{"formula": "HfAu", "sg": "Pm-3m", "case": "(110) surface", "xc": "DFT-PBEsol", "surface energy [J m⁻²]": 1.6}
{"formula": "Ca2Pd3", "sg": "R-3m", "case": "(10-14) slab", "xc": "r2SCAN+rVV10", "surface energy [J m⁻²]": 0.8}
{"formula": "HfAsTe", "sg": "Immm", "case": "(011) slab", "xc": "DFT-r2SCAN", "surface energy [J m⁻²]": 0.3}
{"formula": "Sc5Ga3", "sg": "C2/m", "case": "(010) surface", "xc": "DFT-r2SCAN", "surface energy [J m⁻²]": 1.4}
{"formula": "Sr6MgZr(BO3)6", "sg": "R-3", "case": "(11-20) slab", "xc": "DFT-r2SCAN", "surface energy [J m⁻²]": 0.9}
{"formula": "Fe4CoAl", "sg": "P4/mmm", "case": "(101) slab", "xc": "DFT-r2SCAN", "surface energy [J m⁻²]": 2.3}
{"formula": "delafossite CuRhO2", "case": "(01-12) slab", "xc": "r2SCAN+U", "surface energy [J m⁻²]": 1.2}
{"formula": "ScHf2Ga3", "sg": "Imm2", "case": "(112) slab", "xc": "DFT-r2SCAN", "surface energy [J m⁻²]": 1.6}
{"formula": "MgIrSb", "sg": "F-43m", "case": "(111) slab", "xc": "DFT-r2SCAN", "surface energy [J m⁻²]": 0.9}
{"formula": "Cu2ZnSiTe2Se2", "sg": "C2", "case": "(001) slab", "xc": "DFT-r2SCAN", "remark": "may be polar", "surface energy [J m⁻²]": 0.4}
{"formula": "Al2SiTe", "sg": "Pna21", "case": "(010) slab", "xc": "DFT-r2SCAN", "surface energy [J m⁻²]": 0.7}
{"formula": "Sc2MoO6", "sg": "P321", "case": "(01-11) slab", "xc": "DFT-r2SCAN", "surface energy [J m⁻²]": 1.0}
{"formula": "monoclinic Cr3Se4", "case": "(100) slab", "xc": "DFT-r2SCAN", "surface energy [J m⁻²]": 0.4}
{"formula": "ScVNi2Sn2", "sg": "R3m", "case": "(11-20) surface, no spin", "xc": "DFT-r2SCAN", "surface energy [J m⁻²]": 1.8}
{"formula": "Ta6Nb5Rh", "sg": "Immm", "case": "(123) slab", "xc": "DFT-PBEsol", "surface energy [J m⁻²]": 2.6}
{"formula": "Fe3Si", "sg": "P4/mmm", "case": "(110) slab", "xc": "DFT-r2SCAN", "surface energy [J m⁻²]": 1.8}